crystal	symmetry	case	theory	remark	result
GaP	-	Ta at the Ga position ($\mathrm{Ta_{Ga}}$), charge 0, spin 1, about Td symmetry, nucleus: Ga with 4 P at 2.36 Å, 7.72 Å from the atom with the most spin, mean of 12 alike	r2SCAN on HSE06 geometries	-	atomic spin population (Voronoi partitioning) 0.002 electrons
monoclinic ZrO$_{2}$	-	Mg–vacancy complex ($\mathrm{Mg_{Zr}}$–$\mathrm{Va_{O}}$), charge -1, spin 1/2, on the O site with 3 Zr at a mean 2.09 Å, about C1 symmetry, nucleus: Zr with 7 O at 2.06 to 2.27 Å, 3.4 Å from the atom with the most spin	DD-PBE0 on HSE06 geometries	-	atomic spin population (Voronoi partitioning) 0.009 electrons
4H-SiC	P63mc	P on C's site next to P on Si's site, 4H polytype, charge +1, spin 1/2, on the hexagonal site of C and the quasi-cubic site of Si, about Cs symmetry, nucleus: Si with 4 C at 1.87 to 1.91 Å, 3.11 Å from the atom with the most spin, mean of 2 alike	r2SCAN on HSE06 geometries	this charge is never the stable one	atomic spin population (Voronoi partitioning) 0.013 electrons
GaN	-	Ca–Mn complex ($\mathrm{Ca_{Ga}}$–$\mathrm{Mn_{Ga}}$), charge 0, spin 3/2, about Cs symmetry, nucleus: Ga with 4 N at 1.92 to 1.97 Å, 3.23 Å from the atom with the most spin, mean of 2 alike	r2SCAN on HSE06 geometries	-	atomic spin population (Voronoi partitioning) 0.014 electrons
ferroelectric orthorhombic HfO$_{2}$	-	Y at the Hf position ($\mathrm{Y_{Hf}}$), charge 0, spin 1/2, about C1 symmetry, nucleus: Hf with 7 O at 2.02 to 2.22 Å, 2.2 Å from the atom with the most spin	PBEsol on HSE06 geometries	a lower, rearranged state exists; the defect's images may have set the spin's place; the electron may be partly the host's own	atomic spin population (Voronoi partitioning) -0.011 electrons
Si	-	substitutional S ($\mathrm{S_{Si}}$), charge +1, spin 1/2, about Td symmetry, nucleus: Si with 4 Si at 2.36 Å, 6.59 Å from the atom with the most spin, mean of 12 alike	PBEsol on HSE06 geometries	-	atomic spin population (Voronoi partitioning) 0.001 electrons
zircon-type HfSiO$_{4}$	-	F–vacancy complex ($\mathrm{F_{O}}$–$\mathrm{Va_{O}}$), charge -2, spin 1/2, about Cs symmetry, nucleus: Si with 2 O at 1.75 Å and 1 Hf at 2.51 Å, 2.51 Å from the atom with the most spin	DD-PBE0 on HSE06 geometries	-	atomic spin population (Voronoi partitioning) 0.235 electrons
MgO	-	Hf at the Mg position ($\mathrm{Hf_{Mg}}$), charge 0, spin 1, about C2h symmetry, nucleus: Mg with 6 O at 2.07 to 2.11 Å, 3.05 Å from the atom with the most spin, mean of 2 alike	HSE06	-	atomic spin population (Voronoi partitioning) 0.010 electrons; atomic s spin population ρ$_{s}$ (PAW sphere) 0.002 electrons; d-orbital spin population in the atom's PAW sphere 0.001 electrons
GaAs	-	Ga–S complex ($\mathrm{Ga_{As}}$–$\mathrm{S_{As}}$), charge 0, spin 1/2, about C1 symmetry, nucleus: Ga with 1 Ga at 2.37 Å and 3 As at 2.46 to 2.47 Å, 2.37 Å from the atom with the most spin	DD-PBE0 on HSE06 geometries	sensitive to the k-mesh	atomic spin population (Voronoi partitioning) 0.003 electrons
C	Fd-3m	vanadium (V, which isn't a vacancy) on C's site, charge -1, spin 1, about Td symmetry, nucleus: C with 4 C at 1.52 to 1.54 Å, 5.06 Å from the atom with the most spin, mean of 12 alike	r2SCAN on HSE06 geometries	-	atomic spin population (Voronoi partitioning) 0.001 electrons
InP	-	As at the In position ($\mathrm{As_{In}}$), charge +1, spin 1/2, about Td symmetry, nucleus: In with 4 P at 2.55 to 2.56 Å, 6.47 Å from the atom with the most spin, mean of 12 alike	DD-PBE0 on HSE06 geometries	-	atomic spin population (Voronoi partitioning) 0.000 electrons
ordered Hf$_{0.5}$Zr$_{0.5}$O$_{2}$	Pc	Al–La complex ($\mathrm{Al_{Zr}}$–$\mathrm{La_{Zr}}$), polar orthorhombic phase, Hf and Zr in alternate (001) planes, charge -1, spin 1/2, about C1 symmetry, nucleus: Hf with 7 O at 2.05 to 2.21 Å, 2.21 Å from the atom with the most spin	PBEsol on HSE06 geometries	this charge is never the stable one	atomic spin population (Voronoi partitioning) -0.008 electrons